First-principles data

MgVO3 (Cmcm), (010) slab, thickness t = 10.1 Å
functional: r2SCAN+rVV10
maximum local spin moment: 0.801 μ_B

Mg2SeTe (R-3m), (11-20) slab, thickness t = 12.1 Å
functional: HISS
electron affinity (EA): 3.59 eV

Sr2Hf3S8 (C2/m), O substituting for S (site 2 of 3), 1 in 16
functional: r2SCAN
substitution energy: -2.27 eV

LaScVAsO8 (I-4m2)
functional: M11-L
onset of the high-absorption region (α ≥ 10/μm): 4.131 eV
optical reflectance for 589 nm light: 12.65 %
real part of the complex refractive index at 589 nm: 2.104
589 nm extinction coefficient: 0.000
real part of the complex refractive index at 193 nm: 2.335
193 nm extinction coefficient: 0.828

BaCa2LaAg4 (R-3m)
functional: HSE06
DOS within ~0.4 eV of EF: 0.594 states/eV per atom

NbMo2Pt4Al4 (Cm)
functional: HSE06
remark: doubtful: the average over energy may be far from the value at the Fermi level itself, and can even change the other way
DOS within ~0.4 eV of EF: 0.315 states/eV per atom

SiSn (C2), bismuth-for-tin substitution (Bi_Sn) (site 3 of 5), substitution level 1/15
functional: r2SCAN
a-axis lattice constant: 6.026 Å
unit-cell edge length b: 30.20 Å
unit cell dimension c: 4.253 Å
average distance from the dopant site to its 4 nearest neighbors: 2.811 Å
ΔV/V (per-atom volumes): 0.985 %

Pb3S2I2 (C2/m)
functional: PBEsol
lowest zone-center optical phonon frequency (negative if imaginary): 35.52 1/cm

BeCdSn2As4 (I-42m), neutral missing tin atom (v_Sn), vs. pure elements, 32 atoms/cell
functional: r2SCAN
formation energy: 3.98 eV

B13C2 (R-3m), Ga substituting for B (next to 5 B and 1 C), 1 in 52
functional: PBEsol
substitution energy: 2.42 eV

YGa3 (Pm-3m), (111) slab, thickness t = 7.3 Å
functional: r2SCAN
DOS within ~0.2 eV of EF: 0.567 states/eV per atom

Y2Ga2I5Cl3 (P1)
functional: optB86b-vdW
remark: doubtful: it includes the strain energy of another functional's geometry
formation enthalpy: -1.58 eV per atom

Ni3Pd3C2 (C2)
functional: PBEsol
formation enthalpy: 0.11 eV per atom

NaH2I (P21/m)
functional: rev-vdW-DF2
electron effective mass: 0.49 m_e

Cu5Sb, thin (010)-oriented layer, ca. 8 Å thick, outermost antimony exchanged for arsenic
functional: HISS
remark: doubtful
DOS within ~0.2 eV of EF: 0.151 states/eV per atom

PdNiGa (P4/nmm)
functional: r2SCAN
a-axis lattice constant: 3.533 Å
unit cell dimension c: 6.423 Å